DFT results

| compound | space group | case | theory | remark | defect formation energy [eV] |
|---|---|---|---|---|---|
| Sc₄AgZnGa₂ | R3̄m | neutral Ga vacancy, 32-atom cell, from the pure elements | HSE06 | doubtful: it includes the strain energy of another functional's geometry | 2.49 |
| MnPt₃O₆ | Cmmm | neutral Pt vacancy (6-fold site), 30-atom cell, from the pure elements | PBEsol | not the ground state | 0.88 |
| CsTe₄ | P2₁/c | neutral Cs vacancy, 40-atom cell, Cs-rich | PET-OMat-S (machine-learned potential) | - | 2.31 |
| Be₂Zn₃S₃Se₂ | R3m | neutral S vacancy (next to 3 Be and 1 Zn), 40-atom cell, from the pure elements | LDA | doubtful: it includes the strain energy of another functional's geometry | 4.81 |
| CaMn4Al8 | Immm | neutral Ca-on-Al antisite (12-fold site), 26-atom cell, from the pure elements | r2SCAN | doubtful: the cells may be in different spin or electronic states, so their differences needn't come from the stated change | 1.20 |
| In₃Ga₃Al₂As₈ | R3m | neutral antisite In on the Ga sublattice (site 1 of 3), 64-atom cell, from the pure elements | LDA | doubtful: it includes the strain energy of another functional's geometry | 0.12 |
| Ni₉CuSi₂ | P4/mmm | neutral Ni vacancy (site 2 of 4), 48-atom cell, from the pure elements | PET-OMat-S (machine-learned potential) | - | 1.38 |
| Ag₅InF₈ | I4̄ | neutral O at an interstitial site, 28-atom cell, from the pure elements | PBEsol | - | 1.46 |
| TaW₃Se₅Te₃ | P3m1 | neutral Se vacancy (site 2 of 5), 48-atom cell, from the pure elements | HSE06 | doubtful: it includes the strain energy of another functional's geometry | 3.69 |
| RuCoAl | F4̄3m | neutral Co vacancy, 24-atom cell, from the pure elements | PET-OMat-S (machine-learned potential) | - | 1.37 |
| Sr₂TiOsO₆ | Fm3̄m | neutral Os vacancy, 40-atom cell, from the pure elements | r2SCAN+D3(BJ) | doubtful | 3.33 |
| TiIrSi | Pnma | neutral antisite Ti on the Ir sublattice, 24-atom cell, from the pure elements | PBEsol | - | 1.44 |
| CsNaC₂ | Pbcm | neutral C vacancy (5-fold site), 32-atom cell, from the pure elements | PBEsol | doubtful: a label or description may not fit the structure that was computed | 3.34 |
| InAl2BP4 | Pm | neutral In-on-B antisite, 32-atom cell, from the pure elements | r2SCAN+SOC | doubtful: it includes the strain energy of another functional's geometry | -1.68 |
| HfTaW₂Si₂ | Fmm2 | neutral antisite Ta on the W sublattice, 36-atom cell, from the pure elements | r2SCAN+SOC | doubtful: it includes the strain energy of another functional's geometry | -0.82 |
| Mg₂Cd₂S₃Se | Cm | neutral Mg self-interstitial, 32-atom cell, from the pure elements | r2SCAN | - | 1.33 |